Calculated properties

r2SCAN+D3(BJ) run on rhombohedral Ge4SF6 [R3], P = 6 GPa finished: unit-cell edge length a = 8.092 Å, length of lattice vector c = 8.413 Å, calculated density = 4.559 g/cm³, nearest-neighbor distance averaged over all atoms = 1.931 Å, minimum first-shell distance around Ge = 1.846 Å, first-shell Ge bond distance (max.) = 2.041 Å
r2SCAN meta-GGA run on tetragonal tantalum arsenide [I4_1md] finished: unit-cell edge length a = 3.441 Å, length of lattice vector c = 11.72 Å, calculated density = 12.24 g/cm³, nearest-neighbor distance averaged over all atoms = 2.610 Å; vs expt.: a = 3.437, c = 11.656 Å (NbAs type)
HSE06 hybrid DFT run on trigonal K2AgIrCl6 [P-3m1], ε_[1-100] = -0.5%, uniaxial finished: unit-cell edge length a = 6.955 Å, length of lattice vector c = 6.881 Å, calculated density = 3.392 g/cm³, nearest-neighbor distance averaged over all atoms = 2.574 Å, minimum first-shell distance around Cl = 2.354 Å, first-shell Cl bond distance (max.) = 2.354 Å
r2SCAN meta-GGA run on Cs3Ag2Cl2Br3 [I4/mmm], +1% uniaxial strain along [110] finished: unit-cell edge length a = 5.183 Å, length of lattice vector c = 28.02 Å, calculated density = 4.082 g/cm³, nearest-neighbor distance averaged over all atoms = 3.055 Å, minimum first-shell distance around Br = 2.649 Å, first-shell Br bond distance (max.) = 3.983 Å
DFT (PBEsol) run on baddeleyite-type TiO2 [P21/c] finished: unit-cell edge length a = 4.780 Å, b-axis length = 4.861 Å, length of lattice vector c = 5.002 Å, calculated density = 4.635 g/cm³, nearest-neighbor distance averaged over all atoms = 1.909 Å, lattice parameter β (conventional cell) = 100.1 degrees; vs expt.: density = 4.72 g/cm³ (akaogiite)
r2SCAN meta-GGA run on tetragonal Ag3Te2 [P4mm] finished: unit-cell edge length a = 4.345 Å, length of lattice vector c = 6.646 Å, calculated density = 7.660 g/cm³, nearest-neighbor distance averaged over all atoms = 2.847 Å
r2SCAN meta-GGA run on Hf3Au [Pm-3n] finished: unit-cell edge length a = 5.440 Å, calculated density = 15.11 g/cm³, nearest-neighbor distance averaged over all atoms = 2.800 Å
HSE06 hybrid DFT run on CsOsF6 [R-3m] finished: unit-cell edge length a = 8.153 Å, length of lattice vector c = 8.257 Å, calculated density = 4.582 g/cm³, nearest-neighbor distance averaged over all atoms = 2.045 Å
HSE06 hybrid DFT run on orthorhombic In3BP3Sb [Amm2] finished: unit-cell edge length a = 4.051 Å, b-axis length = 8.034 Å, length of lattice vector c = 11.60 Å, calculated density = 5.012 g/cm³, nearest-neighbor distance averaged over all atoms = 2.302 Å, average distance between In and its 4 nearest neighbours = 2.582 Å
r2SCAN meta-GGA run on InGa5P5Sb [P3m1], +1.2% biaxial strain in the (0001) plane finished: unit-cell edge length a = 4.021 Å, length of lattice vector c = 19.65 Å, calculated density = 4.466 g/cm³, nearest-neighbor distance averaged over all atoms = 2.409 Å, minimum first-shell distance around In = 2.508 Å, first-shell In bond distance (max.) = 2.561 Å
r2SCAN meta-GGA run on CsTlO2 [R-3m] finished: unit-cell edge length a = 3.551 Å, length of lattice vector c = 20.11 Å, calculated density = 8.373 g/cm³, nearest-neighbor distance averaged over all atoms = 2.515 Å, minimum first-shell distance around Tl = 2.350 Å, first-shell Tl bond distance (max.) = 2.350 Å; vs expt.: a = 3.39, c = 20.8 Å (α-NaFeO2 type)
r2SCAN meta-GGA run on monoclinic Sc6Sn2SiTe3 [C2/m], P = 1 GPa finished: unit-cell edge length a = 7.090 Å, b-axis length = 12.27 Å, length of lattice vector c = 7.178 Å, calculated density = 5.172 g/cm³, nearest-neighbor distance averaged over all atoms = 2.815 Å, minimum first-shell distance around Sn = 2.869 Å